PBEsol+D3 predicts that ZnAlAsSe (R3m) (-1% biaxial strain in the (0001) plane) has an average volume per atom of 21.8 Å^3/atom.
DFT (PBEsol) gives SnSi4O9 (C2) (remark: without LO-TO splitting) an ω_max(Γ) of 1067 cm⁻¹.
PET-OMat-S (machine-learned potential) predicts that Fe2CoSn (F-43m) has a bulk modulus B0 of 143 GPa.
WC gives Ru7Rh (P-6m2) a D(E) averaged from about 0.2 eV below to about 0.2 eV above EF of 0.818 states/eV per atom.
BEEF-vdW predicts that ScPt2Pd (P4/mmm) has a calculated band gap Eg of 0.00 eV.
DFT (r2SCAN) predicts that Ti3C2N (P-3m1) (+0.8% axial strain in the [1-100] direction) has a D(E) averaged from about 0.2 eV below to about 0.2 eV above EF of 0.221 states/eV per atom, an energy relative to the unstrained structure of 0.975 meV per atom and a uniaxial tensile stress (negative in compression) of 3.961 GPa.
DFT (PBEsol) predicts that YSc2InN4 (Pmm2) (-2% isotropic strain within the (010) plane) has an energy relative to the unstrained structure of 13.14 meV per atom and an average in-plane stress (tensile positive) of -8.790 GPa.
PET-OMat-S (machine-learned potential) predicts that Y10PN (P2/m) has an average volume per atom of 28.7 Å^3/atom.
DFT (r2SCAN) predicts that La3LuLi4O4 (I4mm) (constrained to the La3LuAg4O4 lattice) has a calculated band gap Eg of 0.00 eV.
DFT (r2SCAN) predicts that RbHgBiBr6 (P312) has an average volume per atom of 39.3 Å^3/atom.
PET-OMAD-S (machine-learned potential) gives Ti4Pt4Ge3Si (Amm2) a formation energy from the elements of -0.92 eV per atom.
PET-MAD-S 1.6 (machine-learned potential) gives Ca4Mg4SeSTe6 (Pm) a bulk modulus B0 of 33 GPa.
hybrid DFT (HSE06) gives Pt3Al (Pm-3m) (-0.75% axial strain in the [111] direction) an average volume per atom of 14.6 Å^3/atom.
HSE06+BSE predicts that SrMg2P2O8 (R-3) has a binding energy of the lowest Q = 0 exciton of 0.934 eV and a refractive index at λ = 589 nm from the Bethe–Salpeter equation of 1.692.
SCAN+rVV10 predicts that Ti2Ir2BiSb (P-4m2) has a formation energy from the elements of -0.84 eV per atom.
DFT-LDA gives PdZnAs (F-43m) a D(E) averaged from about 0.4 eV below to about 0.4 eV above EF of 0.336 states/eV per atom.
SOGGA predicts that ordered Sn0.5Si0.125Ge0.375 (Pmm2) has a D(E) averaged from about 0.2 eV below to about 0.2 eV above EF of 0.129 states/eV per atom.
rev-vdW-DF2 gives ZnCdHg2SeTe3 (Pmm2) an average volume per atom of 32.3 Å^3/atom.
PBEsol+DMFT predicts that Ru5Ga (Cmmm) (constrained to the Fe5Ga lattice) has a calculated band gap Eg of 0.00 eV.
SevenNet-l3i5 (machine-learned potential) gives Cd2Hg2SeS2Te (Pm) (+2% uniaxial strain along [010]) an energy relative to the unstrained structure of 1.261 meV per atom and a uniaxial tensile stress (negative in compression) of 0.679 GPa.
MACE-MPA-0+D3(BJ) (machine-learned potential) gives SrMgTi2O6 (Fm-3m) an average volume per atom of 11.6 Å^3/atom.
DFT (r2SCAN) predicts that Y2Ga2AlBAs6 (C2) has an average volume per atom of 24.5 Å^3/atom.
BLYP gives PbZn3O4 (P-4m2) (remark: without LO-TO splitting) an ω_max(Γ) of 456 cm⁻¹.
WC predicts that Au2Zn (Cmc21) has an average volume per atom of 16.3 Å^3/atom.